- Ir1 Nb5 Pt4 in P4/mmm, no. 123: r2SCAN worst-axis resistivity scaling figure of merit ρ0 × λ 14.7 ×10⁻¹⁶ Ω m²
- Ga1 In3 Pt12 in P4/mmm, no. 123: r2SCAN ε1 at 633 nm 6.2, optical dielectric constant (imaginary part, 633 nm) 41